First-principles data

Compound; Case; Method; Remark; Result
monoclinic HfO2(001), bare and reconstructed; recoil ejection of Hf from the surface, kick along the outward normal to the Hf atom, which has 5 Hf-O bonds to the surface and lies 0.92 Å below the highest atom, 1.06 nm² cell at 0 K, one trajectory after a recoil of 15.09 eV, the departing fragment being the kicked atoms with any ligands that hung on them, less any that have broken away; r2SCAN molecular dynamics; may be off, as the trajectory didn't conserve energy well; "perpendicular kinetic energy of the ejecting fragment, t = 136.87 fs 2.22 eV; perpendicular kinetic energy of the ejecting fragment, t = 174.1 fs 1.39 eV; perpendicular kinetic energy of the ejecting fragment, t = 217.67 fs 1.11 eV"
α-cristobalite SiO2(101) with 4.9 Si-CH3 per nm²; recoil ejection of Si(CH3) from the surface, centre-of-mass kick of 27.35 eV on Si(CH3) along the outward normal, anchored by 3 Si-O bonds, Si 2.42 Å under the highest atom, 1.63 nm² cell, 0 K, one trajectory, fragment defined as the kicked atoms plus attached ligands, excluding any that came off; r2SCAN molecular dynamics; -; "perpendicular kinetic energy of the ejecting fragment, t = 4.89 fs 24.32 eV; perpendicular kinetic energy of the ejecting fragment, t = 9.84 fs 18.74 eV; perpendicular kinetic energy of the ejecting fragment, t = 15.82 fs 13.00 eV; perpendicular kinetic energy of the ejecting fragment, t = 23.05 fs 9.29 eV; perpendicular kinetic energy of the ejecting fragment, t = 31.38 fs 6.09 eV; perpendicular kinetic energy of the ejecting fragment, t = 220.41 fs 0.25 eV"